Computed values

compound & symmetry & system & functional & remark & result \\
\hline
ordered Hf0.75Zr0.25S2 & - & Te_S defect (next to 2 Hf and 1 Zr) in a sheet, 1 in 24 & N12-SX & - & calculated widest gap near the Fermi level 1.840 eV; calculated gap between filled and empty levels 1.840 eV \\
rhombohedral KVS2O8 & R-3, no. 148 & v_S⁰ defect, 36-atom cell & r2SCAN+D3(BJ) & doubtful & net spin moment of the cell 0.000 μB; largest spin moment on one atom 1.516 μB \\
AuSb4Te7 & P-3m1 & Pb substituting for Sb (site 2 of 2), 1 in 12 & HSE06+D3(BJ) & - & density of states within about 0.4 eV of the Fermi level 0.307 states/eV per atom \\
monoclinic InGa2P2Sb & Cm, no. 8 & V_Ga⁰ defect (next to 2 P and 2 Sb), 36-atom cell & HSE06 & - & calculated widest gap near the Fermi level 0.427 eV; calculated gap between filled and empty levels 0.000 eV \\
orthorhombic AuSnInSe3 & Cmcm, no. 63 & Pb_Sn defect, 1 in 6 & PBEsol & - & calculated gap between filled and empty levels 0.135 eV; calculated widest gap near the Fermi level 0.405 eV \\
HfTiGe & I4/mmm & (001) surface, 7.4 Å film & PBEsol & - & work function 3.39 eV \\
monoclinic Au4In3SnSb4 & Cm, no. 8 & Ge_In defect (next to 4 Au, 3 Sb and 3 Sn), 1 in 9 & r2SCAN & - & lattice constant a 8.071 Å; lattice constant b 4.653 Å; lattice constant c 16.32 Å; mean distance from the doped site to its 10 nearest neighbours 3.108 Å; change in volume per atom -0.501 % \\
triclinic TaW4S8Se2 & P1, no. 1 & P_Se defect (site 2 of 2), 1 in 4 & r2SCAN & doubtful: the average over energy may be far from the value at the Fermi level itself, and can even change the other way & density of states within about 0.4 eV of the Fermi level 0.280 states/eV per atom \\